Simulation summary

aqueous-phase [YF(OH)(H2O)6]+, spin singlet, dodecahedral coordination | B3LYP-D4/C-PCM with no outer waters | distance from the most positive H to its bonded O atom 0.970 Å | zero point energy E_ZP 409.8 kJ mol⁻¹ | CN of Y 8